First-principles data

The Be-Mn pair (Be_Ga–Mn_Ga) in GaN (gallium nitride) (charge -1, spin 2, about Cs symmetry, nucleus: Mn with 4 N at 1.92 to 2.04 Å, part of the defect and with the most spin) was studied in hybrid DFT (HSE06) (remark: transition-metal guests' couplings missed their lab check; the orbital term is left out, and may be large), where its isotropic ⁵⁵Mn HFC a_iso equals -97.4 MHz and its A_aniso(⁵⁵Mn) (A∥ = A_iso + 2A_aniso) equals -24.8 MHz.

Within DFT (PBEsol), argon diffusion in bulk face-centered cubic rhodium (remark: the same calculation in r2SCAN missed its lab check) is found to have an Arrhenius activation energy for diffusion, including any point-defect formation term of 3.10 eV.

Within r²SCAN+rVV10, a 3-atom Mg cluster on β-Si3N4(10-10) with 4.5 NH2 and 4.5 NH per nm² (lowest flat-lying form) (remark: the flat form isn't level) is found to have a smallest Mg-Mg separation within the cluster of 3.04 Å, a nearest-neighbor distance to a surface N atom of 2.16 Å, a qB(cluster) of 0.32 e, a ms of the cluster (Hirshfeld, net) of 0.1 μB and a cluster–substrate binding energy excluding the relaxation of the detached cluster (positive = bound) of 1.61 eV.

Zinc impurity atoms dissolved in WC (tungsten carbide) (No. 187) (chemical potentials bounded by the elemental phases or spontaneous vacancy formation, competing compounds not considered) was studied in optB86b-vdW on r²SCAN geometries (remark: the same calculation in r2SCAN missed its lab check), where its Q (V_W mechanism, equilibrium, W-rich, from the most stable site) equals 9.16 eV, its equilibrium activation energy Q for diffusion via C vacancies in the W-rich limit, measured from its lowest-energy site equals 5.96 eV, its equilibrium activation energy Q for diffusion via W vacancies in the C-rich limit, measured from its lowest-energy site equals 8.67 eV and its Q (V_C mechanism, equilibrium, C-rich, from the most stable site) equals 7.43 eV.

Si2H6 adsorbed on Ni/Si-terminated NiSi(111) precovered with 1.3 iPr-amd per nm² (1.54 nm² cell, iPr-amd: N,N'-diisopropylacetamidinate) was studied in rev-vdW-DF2 (remark: this method missed its lab check on clean surfaces; an adsorbed state may be short-lived; the clean surface's cell may differ in width; it binds differently on the clean surface), where its change in adsorption energy relative to the clean surface (positive = weaker binding) equals 0.01 eV.

Within optB88-vdW//rev-vdW-DF2, Ir(CH2CHCHCH2)Cp adsorbed on Ir(111) precovered with 7.4 O per nm² (surface cell area 1.61 nm²) (remark: the same calculation in rev-vdW-DF2 missed its lab check on clean surfaces) is found to have a formation energy (against Ir(CH2CHCHCH2)Cp(g)) of -1.23 eV and a change in adsorption energy relative to the clean surface (positive = weaker binding) of -0.16 eV.

the reactant adduct in the vapor-phase ligand-exchange step WH3Br2 + BH3 → WH4Br + BH2Br (doublet state) was studied in PBE0-D3(BJ)//ωB97X-D3(BJ) (remark: not checked against measurements; strong spin-orbit coupling is left out), where its ΔH(298 K) relative to separated reactants equals -173.8 kJ mol⁻¹.

Within rev-vdW-DF2//r²SCAN+rVV10, the etch step *Ge + *OH + HBr(g) → *Ge-Br + H2O(g) (HBr turning OH into H2O; once the site has reacted with 1 HBr) on clean rutile GeO2(110) surface (1.07 nm² surface cell) (remark: not checked against measurements; a better way to the gas may need less; sensitive to the slab's thickness) is found to have an overall barrier height (greatest energy of any state above any preceding one, desorption steps included) of 2.00 eV.